First-principles data

LaCu6Al5 [Fddd, orthorhombic] was studied in r2SCAN, where its 5d-projected local density of states at the Fermi level per eV per lanthanum atom equals 0.50, its 4f-projected local density of states at the Fermi level per eV per lanthanum atom equals 0.055, its 3d-projected local density of states at the Fermi level per eV per copper atom equals 0.066 and its 3p-projected local density of states at the Fermi level per eV per aluminum atom equals 0.21.

Within r2SCAN, Y3AgGa3 [C2/m] is found to have a ħω_p (intraband, unscreened) of 2.38 eV, a lowest unscreened intraband plasma energy over electric-field directions of 1.89 eV, a lowest-energy plasmon of 13.26 eV, a −ε_1/ε_2 at 633 nm of 0.19, a fraction of incident sunlight absorbed by an opaque specimen of 46 % and a fraction of daylight transmitted by a 10-nm-thick film of 36 %.

Within r²SCAN+rVV10, Cs2BiBr5 [Pnma, orthorhombic] is found to have an energy above hull (E_hull) of 25 meV/atom, a cohesion energy of 2.93 eV/atom, a density of 4.91 g/cm^3 and a formation enthalpy with spin-orbit coupling of -1.439 eV/atom.

Within r2SCAN, Th6Cd7 [Pbam, orthorhombic] is found to have an average Bader volume per Th atom of 29.5 Å^3 and an average Bader volume per Cd atom of 24.1 Å^3.

Within r2SCAN, Ta3NbSn [C2/c, monoclinic] is found to have a number of electrons in occupied 5d states per Ta atom of 4.0, a centre of gravity of the occupied Ta 5d states with respect to the Fermi energy of -1.78 eV, a number of electrons in occupied 4d states per Nb atom of 4.4, a centre of gravity of the occupied Nb 4d states with respect to the Fermi energy of -1.79 eV, a number of electrons in occupied 5s states per Sn atom of 1.2 and a centre of gravity of the occupied Sn 5s states with respect to the Fermi energy of -8.41 eV.

Ca2Cu4Ga5 [Immm, orthorhombic] was studied in r2SCAN, where its absorption cross section per unit volume of a small sphere in water from 400 to 700 nm equals 18 μm²/μm³ and its absorption cross section per unit volume of a small sphere in water from 700 to 1350 nm equals 4.7 μm²/μm³.

VGe2 [I4/mmm, tetragonal] was studied in r2SCAN, where its CIELAB lightness L* equals 79, its CIELAB red-green coordinate a* equals -3, its b* (CIELAB color) equals 1 and its CIELAB chroma equals 4.

Fr2RbAmF6 [R-3m] was studied in r²SCAN shifted to the HSE06 gap, where its refractive index extrapolated to infinite wavelength equals 1.48, its high-frequency dielectric constant equals 2.20, its real refractive index (589 nm) equals 1.49, its Δn (long-wavelength limit) equals 0.006, its double refraction for 589 nm light equals 0.006 and its Abbe's number equals 89.

Within r2SCAN, La4CoPt [C2/c, monoclinic] is found to have an average Bader volume per La atom of 28.0 Å^3, an average Bader volume per Co atom of 28.8 Å^3 and an average Bader volume per Pt atom of 38.1 Å^3.

Within r2SCAN, Ca2Au4Al3Sn [P-4m2, tetragonal] is found to have a hyperbolic window width of 0.00 eV and an absorptive part ε_2 of the interband dielectric function averaged from 800 to 2500 nm of 42.

Mg3Ir2Cu [Cmmm, orthorhombic] was studied in r2SCAN, where its average Mg Bader charge equals 1.60 e, its average Ir Bader charge equals -2.03 e and its average Cu Bader charge equals -0.75 e.

Ba2CoCl6 [P21/c, monoclinic] was studied in HSE06, where its calculated E_gap equals 4.28 eV.